Relaxed structures from a DFT study of As on Ga's site in free-standing monolayer GaSe

They can include metastable forms and reference structures, such as a clean host or a free molecule. Learned potentials proposed many of the starting structures, and made any amorphous part.

A slab (AsGa71Se72, charge -1, net moment 1 μB), relaxed in r2SCAN+rVV10:
144
Lattice="22.5035 0 0 -11.2517 19.4886 0 0 0 21" pbc="T T F"
Se -9.233 18.337 7.661
Se 0.019 2.228 7.821
Se 3.764 2.205 7.838
Se -5.555 18.395 7.828
Se 7.53 2.175 7.869
Se 11.282 2.168 7.918
Se 1.885 5.441 7.894
Se 5.643 5.44 7.876
Se 9.396 5.427 7.903
Se 13.144 5.413 7.934
Se -3.745 8.644 7.932
Se 0 8.662 7.917
Se 3.759 8.684 7.902
Se 7.514 8.686 7.917
Se 11.258 8.674 7.928
Se 15.006 8.658 7.936
Se -5.622 11.895 7.917
Se -1.868 11.902 7.916
Se 1.887 11.919 7.931
Se 5.635 11.937 7.936
Se 9.379 11.935 7.944
Se 13.113 11.926 7.936
Se -7.488 15.129 7.873
Se -3.728 15.144 7.888
Se 0.024 15.157 7.925
Se -1.835 18.404 7.89
Se 1.912 18.403 7.937
Se 15.032 2.161 7.96
Se -1.873 5.386 7.951
Se 16.892 5.388 7.958
Se 3.781 15.176 7.973
Se 11.185 15.205 8.027
Se 9.406 18.437 8.004
Se 18.771 2.101 8.077
Se 7.539 15.209 8.074
Se 5.702 18.423 8.105
Ga 0.242 0.016 8.858
Ga 3.789 -0.001 8.914
Ga 7.532 0.004 9.024
Ga 1.877 3.262 9.045
Ga 5.642 3.262 9.014
Ga 3.762 6.511 9.05
Ga -5.617 16.237 9.015
Ga -9.355 16.271 9.016
Ga 15.014 0.006 9.145
Ga -1.83 3.218 9.146
Ga 13.152 3.245 9.097
Ga 9.394 3.255 9.053
Ga -3.738 6.48 9.109
Ga 0.006 6.491 9.081
Ga 7.512 6.51 9.055
Ga 11.265 6.504 9.079
Ga 15.019 6.49 9.1
Ga -5.616 9.736 9.087
Ga -1.871 9.737 9.082
Ga 1.879 9.745 9.074
Ga 5.629 9.763 9.075
Ga 9.384 9.768 9.089
Ga 13.13 9.757 9.089
Ga -7.496 12.992 9.074
Ga -3.746 12.987 9.065
Ga 0.004 12.991 9.081
Ga 3.76 13.003 9.109
Ga 7.507 13.004 9.134
Ga 11.245 13.016 9.124
Ga -1.863 16.241 9.056
Ga 1.892 16.244 9.108
Ga 0.027 19.485 9.073
Ga 16.893 3.234 9.159
Ga 5.634 16.239 9.212
Ga 9.388 16.353 9.315
Ga 7.603 19.46 9.342
As 11.124 19.059 11.193
Ga 3.761 0.036 11.342
Ga 5.626 3.26 11.443
Ga -5.635 16.245 11.447
Ga -9.381 16.258 11.446
Ga 7.49 0.007 11.455
Ga 1.804 3.21 11.482
Ga 13.138 3.247 11.529
Ga 9.378 3.252 11.483
Ga -3.739 6.483 11.539
Ga 0.003 6.482 11.513
Ga 3.742 6.49 11.479
Ga 7.503 6.501 11.486
Ga 11.258 6.502 11.509
Ga 15.015 6.493 11.532
Ga -5.622 9.744 11.518
Ga -1.878 9.738 11.513
Ga 1.869 9.734 11.506
Ga 5.61 9.736 11.506
Ga 9.381 9.762 11.521
Ga 13.128 9.759 11.521
Ga -7.507 13.003 11.506
Ga -3.758 12.994 11.496
Ga -0.012 12.987 11.511
Ga 3.739 12.985 11.542
Ga -1.887 16.243 11.487
Ga 1.86 16.237 11.542
Ga -0.021 19.485 11.504
Ga -1.804 3.195 11.584
Ga 16.894 3.226 11.587
Ga 7.469 12.972 11.557
Ga 11.236 13.026 11.552
Ga 5.606 16.222 11.641
Ga 3.698 19.482 11.567
Ga 9.319 16.41 11.778
Ga 7.573 19.375 11.816
Se -9.397 18.487 12.475
Se 3.759 2.157 12.563
Se 7.491 2.169 12.617
Se 1.892 5.399 12.634
Se 5.628 5.409 12.628
Se 9.374 5.414 12.649
Se -7.495 15.183 12.632
Se -3.77 15.17 12.633
Se -5.663 18.423 12.576
Se -1.913 18.41 12.642
Se 0.039 2.141 12.698
Se 11.237 2.167 12.658
Se 14.981 2.17 12.723
Se 18.772 2.184 12.748
Se -1.863 5.414 12.684
Se 13.123 5.42 12.678
Se 16.879 5.422 12.707
Se 3.743 8.642 12.657
Se -3.75 8.665 12.68
Se -0.002 8.656 12.667
Se 7.499 8.658 12.656
Se 11.254 8.663 12.673
Se 15.003 8.669 12.677
Se -5.629 11.919 12.663
Se -1.89 11.91 12.665
Se 1.852 11.893 12.674
Se 5.593 11.864 12.699
Se 9.375 11.905 12.705
Se 13.131 11.922 12.68
Se 3.692 15.127 12.734
Se -0.035 15.152 12.668
Se 11.293 15.196 12.688
Se 1.806 18.4 12.704
Se 7.444 15.061 12.763
Se 5.498 18.401 12.763
Se 8.961 18.185 13.339

A slab (AsGa71Se72, charge -1, net moment 1 μB), relaxed in r2SCAN+rVV10:
144
Lattice="22.5035 0 0 -11.2517 19.4886 0 0 0 21" pbc="T T F"
Se -9.256 18.355 7.841
Se 3.754 2.211 8.001
Se 7.519 2.174 8.02
Se 11.271 2.168 8.05
Se 0.019 2.251 8.01
Se 5.636 5.435 8.026
Se 9.388 5.422 8.04
Se 3.755 8.68 8.04
Se 7.509 8.677 8.049
Se -5.622 11.9 8.048
Se -1.869 11.907 8.049
Se -7.489 15.135 8.006
Se -3.735 15.151 8.032
Se -5.571 18.397 7.987
Se -1.848 18.407 8.031
Se 18.774 2.141 8.145
Se 15.023 2.163 8.076
Se -1.87 5.401 8.083
Se 1.882 5.438 8.051
Se 13.139 5.413 8.058
Se 16.89 5.4 8.074
Se -3.744 8.654 8.055
Se 0.001 8.662 8.059
Se 11.256 8.669 8.055
Se 15.006 8.659 8.057
Se 1.882 11.917 8.059
Se 5.631 11.925 8.066
Se 9.376 11.925 8.073
Se 13.121 11.918 8.062
Se 0.014 15.159 8.051
Se 3.767 15.171 8.088
Se 7.511 15.178 8.12
Se 11.212 15.183 8.13
Se 1.897 18.406 8.061
Se 9.383 18.41 8.107
Se 5.668 18.414 8.156
Ga 0.168 0.051 8.987
Ga 3.78 0.009 9.081
Ga 7.521 0.004 9.175
Ga 11.269 0 9.206
Ga 13.145 3.246 9.22
Ga 1.893 3.28 9.245
Ga 5.635 3.261 9.173
Ga 9.387 3.252 9.194
Ga -3.74 6.492 9.233
Ga 0.004 6.497 9.234
Ga 3.758 6.514 9.201
Ga 7.507 6.505 9.196
Ga 11.261 6.5 9.208
Ga 15.016 6.492 9.22
Ga -5.617 9.738 9.212
Ga -1.873 9.742 9.215
Ga 1.878 9.747 9.212
Ga 5.627 9.754 9.209
Ga 9.38 9.757 9.217
Ga 13.132 9.751 9.214
Ga -7.494 12.999 9.205
Ga -3.747 12.99 9.2
Ga 0.002 12.994 9.211
Ga 3.755 12.999 9.23
Ga 7.501 13.007 9.246
Ga 11.251 13.001 9.244
Ga -5.63 16.234 9.166
Ga -1.867 16.243 9.194
Ga 1.883 16.245 9.227
Ga -9.362 16.271 9.178
Ga 15.012 0.003 9.251
Ga -1.858 3.248 9.305
Ga 16.893 3.241 9.261
Ga 5.64 16.236 9.289
Ga 9.372 16.282 9.363
Ga 7.553 19.484 9.359
As 11.208 18.518 11.145
Ga 3.759 0.045 11.508
Ga 7.49 0.005 11.607
Ga 11.237 -0.001 11.638
Ga 9.375 3.249 11.624
Ga 5.615 3.258 11.603
Ga 3.738 6.498 11.63
Ga 7.5 6.498 11.627
Ga 11.256 6.497 11.639
Ga -5.618 9.74 11.642
Ga -1.877 9.743 11.647
Ga 1.871 9.741 11.644
Ga 5.613 9.735 11.639
Ga 13.132 9.748 11.645
Ga 9.378 9.75 11.648
Ga -7.495 12.994 11.639
Ga -3.754 12.995 11.631
Ga -0.008 12.993 11.642
Ga -9.352 16.224 11.606
Ga -5.64 16.237 11.601
Ga -1.882 16.245 11.625
Ga -1.77 3.193 11.74
Ga 1.773 3.211 11.682
Ga 13.137 3.246 11.652
Ga 16.902 3.235 11.69
Ga -3.733 6.491 11.663
Ga 0.001 6.485 11.668
Ga 15.015 6.491 11.651
Ga 3.74 12.988 11.662
Ga 7.474 12.98 11.677
Ga 11.246 13 11.672
Ga 1.861 16.241 11.659
Ga 5.616 16.225 11.723
Ga 3.72 19.484 11.677
Ga 9.304 16.285 11.807
Ga 7.536 19.438 11.806
Se -9.385 18.463 12.639
Se 3.757 2.16 12.736
Se -5.662 18.418 12.729
Se 0.025 2.142 12.847
Se 7.493 2.169 12.766
Se 11.243 2.168 12.792
Se 14.993 2.169 12.83
Se -1.878 5.43 12.824
Se 1.896 5.426 12.796
Se 5.628 5.414 12.776
Se 9.375 5.413 12.787
Se 13.126 5.417 12.803
Se 16.88 5.421 12.821
Se -3.751 8.67 12.809
Se -0.002 8.671 12.805
Se 3.748 8.658 12.799
Se 7.499 8.657 12.793
Se 11.255 8.66 12.8
Se 15.006 8.663 12.802
Se -5.621 11.907 12.794
Se -1.884 11.916 12.798
Se 1.859 11.905 12.805
Se 5.6 11.876 12.818
Se 9.372 11.901 12.823
Se 13.138 11.907 12.807
Se -7.469 15.143 12.806
Se 3.708 15.142 12.836
Se -3.761 15.17 12.773
Se -0.024 15.158 12.8
Se 11.279 15.164 12.809
Se -1.901 18.41 12.783
Se 1.831 18.404 12.822
Se 18.764 2.178 12.854
Se 7.428 15.072 12.903
Se 5.55 18.402 12.856
Se 9.143 18.287 13.159

A slab (AsGa71Se72, charge -1, net moment 1 μB), relaxed in r2SCAN+rVV10:
144
Lattice="22.5035 0 0 -11.2517 19.4886 0 0 0 21" pbc="T T F"
Se -5.54 18.384 8.042
Se 3.785 2.183 8.11
Se 7.522 2.168 8.138
Se 11.26 2.17 8.12
Se 15.002 2.16 8.142
Se 18.741 2.154 8.091
Se -1.867 5.396 8.118
Se 5.639 5.431 8.131
Se 9.387 5.422 8.125
Se 13.135 5.419 8.125
Se 16.884 5.415 8.129
Se 1.902 5.468 8.069
Se -3.749 8.656 8.126
Se -0.004 8.652 8.137
Se 3.76 8.675 8.124
Se 7.51 8.671 8.123
Se 11.259 8.672 8.126
Se 15.005 8.666 8.124
Se -5.625 11.907 8.127
Se -1.877 11.902 8.119
Se 1.863 11.899 8.121
Se 5.614 11.9 8.119
Se 9.373 11.921 8.138
Se 13.13 11.925 8.138
Se -0.009 15.146 8.121
Se 3.727 15.14 8.141
Se 7.451 15.129 8.091
Se -7.484 15.167 8.098
Se -3.75 15.15 8.142
Se 11.24 15.17 8.086
Se -1.857 18.404 8.122
Se 1.845 18.399 8.118
Se 5.523 18.367 8.055
Se 0.068 2.109 8.282
Se 9.34 18.405 8.388
Se -9.4 18.482 8.485
Ga 3.932 0.028 9.284
Ga 11.249 0.008 9.285
Ga 18.573 0.013 9.275
Ga -1.84 3.184 9.291
Ga 16.907 3.242 9.281
Ga 1.902 3.314 9.283
Ga 5.63 3.258 9.284
Ga 9.391 3.255 9.285
Ga 13.132 3.252 9.285
Ga -3.719 6.477 9.283
Ga 0.012 6.461 9.278
Ga 3.742 6.505 9.281
Ga 7.509 6.506 9.285
Ga 11.261 6.504 9.283
Ga 15.016 6.497 9.284
Ga -5.618 9.739 9.284
Ga -1.876 9.736 9.285
Ga 1.872 9.733 9.284
Ga 5.628 9.744 9.285
Ga 9.38 9.753 9.285
Ga 13.135 9.754 9.285
Ga -7.49 13.015 9.282
Ga -3.747 12.98 9.285
Ga -0.008 12.982 9.283
Ga 3.736 12.971 9.285
Ga 7.476 12.992 9.282
Ga 11.25 13.03 9.281
Ga -1.872 16.24 9.284
Ga 1.855 16.237 9.284
Ga 5.608 16.242 9.278
Ga 9.326 16.157 9.29
Ga 13.131 16.188 9.298
Ga -5.626 16.265 9.278
Ga -3.733 19.479 9.279
Ga 3.719 19.469 9.28
Ga 21.243 0.075 10.503
As 1.095 0.423 10.499
Ga 3.931 0.026 11.717
Ga 11.249 0.008 11.713
Ga 18.572 0.013 11.722
Ga -1.839 3.184 11.709
Ga 16.907 3.242 11.717
Ga 1.902 3.311 11.713
Ga 5.63 3.258 11.716
Ga 9.392 3.255 11.714
Ga 13.132 3.252 11.714
Ga -3.719 6.478 11.716
Ga 0.012 6.46 11.721
Ga 3.741 6.505 11.718
Ga 7.509 6.506 11.714
Ga 11.262 6.504 11.716
Ga 15.016 6.497 11.715
Ga -5.618 9.739 11.715
Ga -1.876 9.736 11.715
Ga 1.872 9.733 11.715
Ga 5.628 9.744 11.714
Ga 9.381 9.753 11.714
Ga 13.135 9.754 11.714
Ga -7.49 13.014 11.718
Ga -3.747 12.979 11.714
Ga -0.007 12.982 11.715
Ga 3.736 12.971 11.714
Ga 7.476 12.992 11.717
Ga 11.25 13.03 11.72
Ga -1.872 16.24 11.714
Ga 1.855 16.237 11.715
Ga 5.608 16.242 11.721
Ga 9.326 16.156 11.709
Ga 13.132 16.189 11.704
Ga -5.626 16.265 11.723
Ga -3.732 19.479 11.72
Ga 3.719 19.469 11.719
Se -9.4 18.482 12.515
Se 9.338 18.404 12.613
Se 0.069 2.108 12.718
Se 3.785 2.183 12.889
Se 7.522 2.168 12.861
Se 11.261 2.17 12.879
Se 15.003 2.16 12.856
Se 18.742 2.154 12.907
Se -1.868 5.397 12.881
Se 5.639 5.431 12.868
Se 9.387 5.422 12.874
Se 13.135 5.418 12.874
Se 16.884 5.415 12.869
Se 1.902 5.467 12.929
Se -3.75 8.655 12.873
Se -0.004 8.652 12.862
Se 3.76 8.675 12.874
Se 7.51 8.671 12.876
Se 11.259 8.672 12.874
Se 15.005 8.665 12.875
Se -5.625 11.907 12.873
Se -1.877 11.902 12.88
Se 1.863 11.899 12.878
Se 5.613 11.9 12.88
Se 9.373 11.921 12.861
Se 13.13 11.924 12.862
Se -3.749 15.15 12.857
Se -0.009 15.146 12.877
Se 3.727 15.14 12.859
Se 7.451 15.129 12.909
Se -7.484 15.166 12.903
Se 11.24 15.17 12.914
Se -1.857 18.404 12.876
Se 1.845 18.399 12.881
Se 5.523 18.367 12.945
Se -5.538 18.384 12.958

A slab (AsGa71Se72, charge -1, net moment 1 μB), relaxed in HSE06:
144
Lattice="22.6561 0 0 -11.328 19.6207 0 0 0 21" pbc="T T F"
Se -9.306 18.467 7.667
Se 0.02 2.227 7.834
Se 3.788 2.221 7.818
Se 7.58 2.191 7.845
Se -5.598 18.52 7.805
Se 11.358 2.182 7.891
Se 15.134 2.174 7.939
Se -1.885 5.417 7.936
Se 13.233 5.449 7.91
Se 17.007 5.422 7.939
Se 1.894 5.473 7.877
Se 5.679 5.477 7.854
Se 9.459 5.464 7.878
Se -3.772 8.7 7.91
Se -0.001 8.716 7.897
Se 3.782 8.74 7.878
Se 7.563 8.744 7.892
Se 11.334 8.733 7.903
Se 15.107 8.716 7.912
Se -5.662 11.975 7.892
Se -1.882 11.98 7.891
Se 1.897 11.998 7.906
Se 5.671 12.016 7.911
Se 9.441 12.016 7.923
Se 13.2 12.007 7.913
Se -7.544 15.234 7.853
Se -3.757 15.246 7.862
Se 0.021 15.259 7.898
Se 3.804 15.277 7.949
Se -1.851 18.528 7.862
Se 1.922 18.526 7.911
Se 11.258 15.308 8.005
Se 9.465 18.559 7.997
Se 18.9 2.114 8.061
Se 7.589 15.311 8.053
Se 5.737 18.546 8.079
Ga 0.228 0.001 8.863
Ga 3.819 0.005 8.893
Ga 7.582 0.004 8.991
Ga 1.894 3.284 9.032
Ga 5.68 3.284 8.986
Ga 9.458 3.277 9.02
Ga 11.341 6.548 9.047
Ga 3.784 6.554 9.022
Ga 7.562 6.555 9.024
Ga 1.889 9.81 9.044
Ga 5.666 9.828 9.043
Ga -7.548 13.079 9.043
Ga -3.773 13.074 9.032
Ga 0.002 13.078 9.048
Ga -5.657 16.347 8.986
Ga -9.425 16.375 8.997
Ga -1.878 16.35 9.023
Ga 0.025 19.617 9.039
Ga 15.113 0.003 9.115
Ga -1.849 3.24 9.136
Ga 13.24 3.267 9.066
Ga 17.008 3.254 9.135
Ga -3.764 6.522 9.083
Ga 0.004 6.533 9.058
Ga 15.12 6.533 9.07
Ga -5.655 9.801 9.056
Ga -1.886 9.802 9.052
Ga 9.446 9.833 9.058
Ga 13.219 9.822 9.058
Ga 3.783 13.089 9.077
Ga 7.554 13.092 9.104
Ga 11.319 13.104 9.097
Ga 1.902 16.352 9.075
Ga 5.671 16.349 9.183
Ga 9.45 16.458 9.294
Ga 7.643 19.59 9.321
As 11.222 19.184 11.221
Ga 3.8 0.042 11.343
Ga 7.544 0.008 11.447
Ga 5.664 3.282 11.44
Ga -9.448 16.363 11.449
Ga -5.673 16.355 11.442
Ga 1.821 3.239 11.492
Ga 9.442 3.275 11.475
Ga 13.226 3.269 11.522
Ga -3.764 6.526 11.538
Ga 0.002 6.526 11.516
Ga 3.767 6.536 11.476
Ga 7.554 6.546 11.479
Ga 11.334 6.546 11.502
Ga 15.116 6.537 11.527
Ga -5.661 9.81 11.512
Ga -1.892 9.804 11.508
Ga 1.88 9.8 11.5
Ga 5.648 9.801 11.498
Ga 9.443 9.827 11.514
Ga 13.217 9.824 11.515
Ga -7.557 13.09 11.5
Ga -3.784 13.081 11.488
Ga -0.014 13.075 11.503
Ga 3.761 13.071 11.535
Ga 1.869 16.346 11.533
Ga -1.902 16.352 11.478
Ga -0.022 19.617 11.494
Ga -1.815 3.217 11.597
Ga 17.009 3.247 11.587
Ga 7.515 13.058 11.552
Ga 11.312 13.116 11.55
Ga 5.64 16.331 11.636
Ga 3.719 19.611 11.562
Ga 9.376 16.514 11.781
Ga 7.609 19.504 11.817
Se -9.441 18.609 12.468
Se 3.789 2.173 12.564
Se 7.544 2.184 12.603
Se 11.312 2.181 12.643
Se 1.907 5.445 12.632
Se 5.668 5.447 12.616
Se 9.437 5.451 12.635
Se 3.768 8.703 12.645
Se 7.549 8.716 12.643
Se -7.544 15.282 12.621
Se -3.796 15.272 12.62
Se -5.692 18.547 12.566
Se -1.925 18.534 12.627
Se 0.046 2.168 12.7
Se 15.079 2.183 12.711
Se 18.896 2.197 12.746
Se -1.877 5.455 12.683
Se 13.211 5.457 12.666
Se 16.992 5.46 12.698
Se -3.777 8.726 12.669
Se -0.003 8.718 12.657
Se 11.33 8.722 12.659
Se 15.104 8.728 12.665
Se 5.627 11.943 12.686
Se -5.667 11.999 12.65
Se -1.904 11.991 12.651
Se 1.861 11.973 12.661
Se 9.437 11.984 12.691
Se 13.221 12.001 12.668
Se 3.712 15.228 12.72
Se -0.038 15.254 12.654
Se 11.368 15.297 12.686
Se 1.813 18.523 12.69
Se 7.487 15.158 12.753
Se 5.523 18.522 12.756
Se 8.989 18.291 13.333

A slab (AsGa71Se72, charge -1, net moment 1 μB), relaxed in HSE06:
144
Lattice="22.6561 0 0 -11.328 19.6207 0 0 0 21" pbc="T T F"
Se -9.319 18.479 7.847
Se 3.775 2.229 8.007
Se 7.568 2.188 8.021
Se 0.018 2.256 8.032
Se 5.672 5.471 8.028
Se 9.451 5.457 8.041
Se 3.778 8.737 8.041
Se 7.558 8.734 8.049
Se -5.661 11.978 8.048
Se -1.883 11.985 8.05
Se -7.542 15.236 8.006
Se -3.763 15.252 8.032
Se -5.612 18.52 7.988
Se -1.863 18.531 8.031
Se 11.347 2.181 8.05
Se 15.126 2.175 8.082
Se -1.882 5.431 8.095
Se 13.228 5.447 8.06
Se 17.005 5.435 8.079
Se 1.891 5.47 8.059
Se -3.77 8.709 8.058
Se 0 8.718 8.063
Se 11.331 8.725 8.056
Se 15.108 8.714 8.059
Se 1.893 11.996 8.06
Se 5.667 12.004 8.066
Se 9.437 12.005 8.075
Se 13.209 11.996 8.062
Se 0.013 15.26 8.051
Se 3.792 15.272 8.091
Se 7.562 15.279 8.121
Se 11.288 15.284 8.129
Se 1.908 18.53 8.063
Se 9.435 18.527 8.113
Se 18.904 2.158 8.152
Se 5.701 18.536 8.154
Ga 0.155 0.033 8.976
Ga 3.808 0.012 9.075
Ga 7.57 0.003 9.169
Ga 11.342 -0.002 9.201
Ga 15.112 -0.001 9.248
Ga 5.673 3.283 9.17
Ga 9.449 3.273 9.187
Ga 13.233 3.266 9.216
Ga -3.766 6.534 9.232
Ga 0.003 6.539 9.236
Ga 7.557 6.548 9.19
Ga 11.336 6.542 9.202
Ga 15.117 6.534 9.217
Ga 3.781 6.556 9.197
Ga -5.656 9.802 9.206
Ga -1.887 9.806 9.211
Ga 1.889 9.812 9.207
Ga 5.663 9.818 9.202
Ga 9.443 9.821 9.211
Ga 13.22 9.813 9.208
Ga -7.546 13.085 9.198
Ga -3.774 13.077 9.193
Ga 0.001 13.081 9.205
Ga 3.779 13.086 9.224
Ga 7.549 13.095 9.241
Ga 11.327 13.087 9.237
Ga -5.671 16.341 9.16
Ga -9.429 16.377 9.177
Ga -1.882 16.351 9.188
Ga 1.893 16.353 9.222
Ga -1.872 3.266 9.319
Ga 1.906 3.301 9.257
Ga 17.008 3.262 9.26
Ga 5.679 16.345 9.284
Ga 9.44 16.385 9.363
Ga 7.593 19.617 9.355
As 11.288 18.605 11.14
Ga 3.783 0.045 11.526
Ga 7.538 0.004 11.626
Ga 5.652 3.278 11.625
Ga 9.438 3.269 11.643
Ga 7.55 6.54 11.646
Ga -3.781 13.083 11.649
Ga -9.419 16.327 11.629
Ga -5.681 16.345 11.62
Ga -1.897 16.354 11.643
Ga 11.311 -0.002 11.657
Ga 1.785 3.242 11.719
Ga 13.225 3.266 11.672
Ga 17.018 3.255 11.714
Ga -3.76 6.538 11.687
Ga 0 6.532 11.695
Ga 3.764 6.546 11.65
Ga 11.332 6.539 11.658
Ga 15.116 6.533 11.673
Ga -5.658 9.806 11.661
Ga -1.891 9.81 11.668
Ga 1.883 9.808 11.664
Ga 5.652 9.802 11.657
Ga 9.44 9.813 11.666
Ga 13.22 9.81 11.664
Ga -7.546 13.08 11.657
Ga -0.009 13.081 11.661
Ga 3.764 13.075 11.68
Ga 7.523 13.067 11.696
Ga 11.322 13.084 11.69
Ga 5.652 16.334 11.743
Ga 1.871 16.35 11.678
Ga 3.746 19.613 11.7
Ga -1.777 3.216 11.78
Ga 9.365 16.384 11.829
Ga 7.578 19.57 11.824
Se -9.465 18.587 12.633
Se -5.703 18.541 12.74
Se 3.784 2.171 12.752
Se 7.544 2.181 12.779
Se 11.318 2.181 12.805
Se 15.092 2.182 12.843
Se 9.438 5.448 12.799
Se -1.894 5.475 12.844
Se 1.913 5.475 12.817
Se 5.665 5.45 12.789
Se 13.214 5.452 12.816
Se 16.994 5.458 12.837
Se -3.779 8.732 12.824
Se -0.003 8.734 12.821
Se 3.774 8.721 12.812
Se 7.549 8.714 12.805
Se 11.33 8.716 12.812
Se 15.107 8.72 12.815
Se -5.66 11.987 12.806
Se -1.898 11.998 12.81
Se 1.87 11.987 12.818
Se 5.637 11.957 12.83
Se 9.434 11.978 12.833
Se 13.226 11.985 12.818
Se -7.52 15.242 12.82
Se 3.731 15.244 12.847
Se -3.788 15.271 12.784
Se -0.026 15.26 12.813
Se 11.354 15.259 12.826
Se -1.916 18.533 12.795
Se 1.841 18.527 12.834
Se 0.031 2.194 12.906
Se 18.889 2.189 12.873
Se 7.474 15.171 12.919
Se 5.585 18.522 12.874
Se 9.209 18.411 13.153

A slab (AsGa71Se72, charge -2), relaxed in r2SCAN+rVV10:
144
Lattice="22.5035 0 0 -11.2517 19.4886 0 0 0 21" pbc="T T F"
Se -9.214 18.3 7.607
Se -7.466 15.105 7.834
Se -5.568 18.398 7.836
Se -0.026 2.205 7.875
Se 3.692 2.183 7.943
Se 7.493 2.169 7.909
Se 11.273 2.164 7.937
Se 5.605 5.413 7.91
Se 9.377 5.405 7.915
Se 13.144 5.396 7.944
Se -3.732 8.636 7.937
Se 7.49 8.65 7.912
Se 11.252 8.642 7.909
Se 15.016 8.632 7.929
Se 3.741 8.671 7.915
Se -5.61 11.88 7.894
Se -1.859 11.895 7.919
Se 1.883 11.912 7.937
Se 5.623 11.92 7.907
Se 9.366 11.893 7.894
Se 13.125 11.887 7.887
Se -3.718 15.141 7.877
Se 11.194 15.146 7.912
Se 0.026 15.162 7.922
Se -1.839 18.41 7.907
Se 1.924 18.413 7.947
Se 9.404 18.393 7.929
Se 15.05 2.163 7.985
Se 1.864 5.426 8.006
Se 16.903 5.376 7.979
Se 0 8.644 7.96
Se 3.777 15.177 7.951
Se 7.522 15.179 7.996
Se -1.854 5.348 8.118
Se 5.713 18.434 8.064
Se 18.829 2.148 8.168
Ga -11.018 19.42 8.812
Ga -9.361 16.231 8.926
Ga 15.01 12.971 9.033
Ga -5.612 16.238 8.998
Ga -7.504 19.452 8.974
Ga -3.74 19.482 9.048
Ga 5.586 3.242 9.067
Ga 9.37 3.239 9.074
Ga 13.154 3.233 9.112
Ga 3.75 6.515 9.129
Ga 7.479 6.477 9.07
Ga 11.253 6.48 9.077
Ga 15.027 6.47 9.108
Ga -5.606 9.725 9.077
Ga -1.865 9.731 9.106
Ga 1.875 9.737 9.105
Ga 9.368 9.734 9.06
Ga 13.131 9.729 9.061
Ga 5.613 9.751 9.068
Ga -3.741 12.981 9.051
Ga 0.007 12.994 9.081
Ga 3.761 13.001 9.091
Ga 7.502 12.985 9.082
Ga 11.244 12.979 9.05
Ga -1.862 16.241 9.057
Ga 1.897 16.246 9.101
Ga 0.031 19.483 9.086
Ga 15.042 0.002 9.153
Ga 16.91 3.235 9.206
Ga 1.796 3.253 9.207
Ga -3.747 6.488 9.155
Ga 0.015 6.506 9.218
Ga 5.645 16.247 9.162
Ga 9.391 16.297 9.194
Ga 7.633 19.453 9.303
Ga -1.758 3.176 9.359
As 0.307 0.399 11.144
Ga -5.628 16.237 11.43
Ga 13.073 16.246 11.354
Ga -7.504 19.428 11.408
Ga 5.542 3.241 11.494
Ga 9.349 3.237 11.505
Ga 13.136 3.235 11.545
Ga 7.464 6.47 11.501
Ga 11.243 6.483 11.507
Ga 15.016 6.48 11.54
Ga -1.867 9.749 11.539
Ga 1.873 9.746 11.542
Ga 9.365 9.734 11.491
Ga 13.124 9.74 11.491
Ga -5.631 9.768 11.508
Ga 5.605 9.754 11.499
Ga -3.756 12.995 11.482
Ga -0.006 13.003 11.511
Ga 3.752 13 11.524
Ga 7.482 12.979 11.506
Ga 11.232 12.988 11.478
Ga 14.98 13.011 11.463
Ga -1.885 16.246 11.489
Ga 1.877 16.245 11.534
Ga -3.77 19.485 11.48
Ga -0.002 19.482 11.516
Ga 1.554 2.628 11.559
Ga 16.914 3.231 11.632
Ga -3.763 6.547 11.575
Ga 0.074 6.482 11.648
Ga 3.681 6.513 11.556
Ga 5.633 16.242 11.592
Ga 3.756 19.48 11.579
Ga 9.347 16.372 11.65
Ga -1.716 3.233 11.848
Ga 7.664 19.394 11.757
Se -9.49 18.436 12.436
Se 3.724 2.056 12.619
Se 7.461 2.158 12.637
Se 7.491 8.65 12.64
Se 11.247 8.656 12.649
Se -5.652 11.949 12.64
Se 13.122 11.91 12.631
Se 11.281 15.144 12.608
Se -7.54 15.203 12.565
Se -3.771 15.159 12.623
Se -5.624 18.363 12.616
Se -1.896 18.407 12.649
Se 11.229 2.161 12.67
Se 14.982 2.163 12.741
Se 1.931 5.429 12.704
Se 5.606 5.4 12.663
Se 9.362 5.406 12.656
Se 13.113 5.415 12.682
Se 16.867 5.436 12.742
Se -1.924 5.539 12.746
Se -3.779 8.734 12.705
Se -0.003 8.719 12.723
Se 3.77 8.708 12.689
Se 14.995 8.672 12.66
Se -1.891 11.938 12.664
Se 1.867 11.933 12.671
Se 5.621 11.9 12.673
Se 9.375 11.891 12.651
Se 3.727 15.147 12.705
Se 7.49 15.086 12.69
Se -0.022 15.169 12.665
Se 1.844 18.402 12.701
Se 5.585 18.398 12.742
Se 18.76 2.152 12.794
Se 9.223 18.23 13.098
Se 0.001 2.721 13.393
